Zr₆Ru₅Pd [Immm], (001) facet, 20.7 Å thick layer
functional: GGA-PBEsol
near-Fermi-level density of states (DOS, window half-width ≈ 0.2 eV): 0.657 states/eV per atom

Sr₆Sb₃O₂ [I4/mmm], (101) facet, 14.6 Å thick layer
functional: GGA-PBEsol
near-Fermi-level density of states (DOS, window half-width ≈ 0.2 eV): 0.596 states/eV per atom

Hf₆In₂N [P3̄m1], (101̄0) facet, 10.8 Å thick layer
functional: GGA-PBEsol
near-Fermi-level density of states (DOS, window half-width ≈ 0.2 eV): 1.093 states/eV per atom

WRuCu₂Al₆ [Amm2]
functional: LDA
near-Fermi-level density of states (DOS, window half-width ≈ 0.2 eV): 0.447 states/eV per atom

Mn₂Ge, thin (101̄0)-oriented layer, about 14 Å thick, with titanium in place of the outermost manganese
functional: GGA-PBEsol
near-Fermi-level density of states (DOS, window half-width ≈ 0.2 eV): 0.965 states/eV per atom
spin polarization ratio near the Fermi energy: -18.83 %
maximum local spin moment: 2.361 Bohr magnetons

YCuP [P6̄m2], (112̄0) facet, 5.8 Å thick layer
functional: r2SCAN+SOC
near-Fermi-level density of states (DOS, window half-width ≈ 0.2 eV): 0.430 states/eV per atom

Ca₂NiC₂ [P3̄m1], (010) facet, 8.9 Å thick layer
functional: r²SCAN
near-Fermi-level density of states (DOS, window half-width ≈ 0.2 eV): 0.465 states/eV per atom

Y₂Pd₂Cu₃ [C2/m], (100) facet, 8.9 Å thick layer
functional: LDA
near-Fermi-level density of states (DOS, window half-width ≈ 0.2 eV): 0.530 states/eV per atom

Ca₃RhIn₃Ge₂ [P6̄2m], (101̄0) facet, 6.3 Å thick layer
functional: HSE06
near-Fermi-level density of states (DOS, window half-width ≈ 0.2 eV): 0.614 states/eV per atom

V5Ru2 [C2/m], (001) surface, 13.1 Å film
functional: GGA-PBEsol
near-Fermi-level density of states (DOS, window half-width ≈ 0.2 eV): 0.881 states/eV per atom

Sr₄Ca₃Au₂ [C2/m], (010) facet, 8.3 Å thick layer
functional: GGA-PBEsol
near-Fermi-level density of states (DOS, window half-width ≈ 0.2 eV): 0.933 states/eV per atom

Y₆ZnSe₅ [C2/m], (010) facet, 12.1 Å thick layer
functional: GGA-PBEsol
near-Fermi-level density of states (DOS, window half-width ≈ 0.2 eV): 0.490 states/eV per atom